Computed values

Formula & Case & Functional & Remark & Result \\
\hline
interstitial O in amorphous In-Ga-Zn oxide (In:Ga:Zn = 1:3:2) & at a site where it rests at charge 0 as a peroxide ion, with O bonded to Ga at 1.92 Å, Zn at 2.12 Å, and O bonded to Ga at 1.89 Å, Zn at 2.00 Å & HSE06 (relaxed in HSE06) & a learned potential made the glass; not checked against measurements, and a related check on crystals missed; one site in one model & effective two-electron correlation energy (U_eff) -0.77 eV \\
self-trapped holes (a peroxide at charge +2) in amorphous InGaZnO4 (cooled at 3 K/ps) & on atoms within a few Å of an O site at the top of the valence band, originally bonded to Ga at 1.82 Å, Zn at 1.89 Å, Zn at 1.90 Å & HSE06 & a learned potential made the glass; not checked against measurements, and a related check on crystals missed; a single hole may be bound too weakly; one site in one model; includes a lasting rearrangement of the glass & effective two-electron correlation energy (U_eff) -0.54 eV \\
near-interface Si dangling-bond defect backed by one N and two C at nitrided SiO$_2$ on 4H-SiC(11$\bar{2}$0) & interface 1, 0.7 Å inside the 4H-SiC & HISS & one site in one model; the same calculation in HSE06 failed its lab check & Hubbard U of the defect level, U_eff, with q = 0 as the middle charge state 1.58 eV \\
an O vacancy near the interface of amorphous Al2O3 on amorphous SiO2 & 4.7 Å into the amorphous SiO2 from interface 1, at a site bonded to 2 Si & HSE06 & one site in one model; a lower state of another sort isn't counted; this method missed its lab check & Hubbard U of the defect level, U_eff, with q = +1 as the middle charge state -2.85 eV \\
N occupying the oxygen site in amorphous 2:1:1 In-Ga-Zn oxide & first shell of the O site before the defect is introduced: Ga at 1.87 Å, In at 2.05 and 2.14 Å & DD-PBE0 & a learned potential made the glass; not checked against measurements, and a related check on crystals missed; a single hole may be bound too weakly; one site in one model & effective two-electron correlation energy (U_eff) 1.00 eV \\
interstitial hydrogen near the interface between amorphous Al2O3 and the underlying amorphous InGa3Zn2O8 & 0.6 Å from interface 1 in a-Al2O3, bonded to 1 O for q = +1 and to 2 O for q = -1 & r²SCAN & one site in one model; the H stays a proton, with its electrons on the stack's own atoms; the same calculation in HSE06 missed its lab check & Hubbard U of the defect level, U_eff, with q = 0 as the middle charge state -3.51 eV \\
interstitial O2 in amorphous InGaZnO_x (In:Ga:Zn = 10:1:1) & at a site beside a void where it rests at charge 0 as a triplet O2 molecule, with O bonded to In at 2.54 Å, and O bonded to Zn at 2.39 Å & DD-PBE0 & a learned potential made the glass; not checked against measurements, and a related check on crystals missed; one site in one model & effective two-electron correlation energy (U_eff) 0.59 eV \\
near-interface V_Si in a SiO2/Si0.75Ge0.25(001) stack (Si0.75Ge0.25 strained to Si) & distance from interface 2 into Si0.75Ge0.25 = 2.0 Å, 4 bonds to Si & HSE06 & one site in one model; a nearby site is lower; a lower state of another sort isn't counted; the defect moves or rebonds away from this site; includes a wider rearrangement of the stack; the carrier is trapped on other atoms nearby; not converged with the cell's size; this method missed its lab check & Hubbard U of the defect level, U_eff, with q = +1 as the middle charge state -1.15 eV; Hubbard U of the defect level, U_eff, with q = 0 as the middle charge state 2.56 eV \\